First-principles data

Crystal, Symmetry, System, Theory, Remark, Result
MgBi2O6, P42/mnm, "(001) surface, 4.9 Å film", DFT (LDA), -, ionization potential (IP) 6.86 eV
InNi₂Pu₂, P4/mbm, "neutral Ni-on-Pu antisite defect (Ni_Pu), 30-atom cell", DFT-PBEsol, not the ground state, "near-Fermi-level density of states (DOS, window half-width ≈ 0.4 eV) 2.563 states/eV per atom; spin polarization P close to the Fermi level 75.84 %; total magnetic moment per cell 56.23 μB; maximum spin magnetic moment on a single atom 4.607 μB"
ZnCaSi, P6₃/mmc, "neutral Ca vacancy (V_Ca), 54-atom cell", DFT-r2SCAN, -, average displacement of first-nearest-neighbor atoms away from the defect site -0.023 Å; maximum atomic displacement in the host lattice 0.096 Å
Al₃RuNb₈C₄, Imm2, "neutral Nb vacancy (V_Nb) (site 2 of 4), 32-atom cell, from the pure elements", SevenNet-0 (machine-learned potential), -, ΔEf 3.37 eV